First-principles data

r2SCAN+rVV10 run on monoclinic GeSiTi₂ (No. 12), (010)-plane biaxial strain: -3.6% finished: average DOS within approximately ±0.2 eV of the Fermi level = 0.437 states/eV per atom
LAK run on trigonal NPbSbSn (No. 156) finished: average DOS within approximately ±0.2 eV of the Fermi level = 0.284 states/eV per atom, mean Fermi velocity ⟨vF⟩ = 11.16 10⁵ m/s
LAK run on hexagonal C₂NbSi (No. 186) finished: average DOS within approximately ±0.2 eV of the Fermi level = 0.390 states/eV per atom
WC run on monoclinic NiPdSi₂ (No. 11), under biaxial strain of +1% in the (001) plane, other dimensions fixed finished: average DOS within approximately ±0.2 eV of the Fermi level = 0.323 states/eV per atom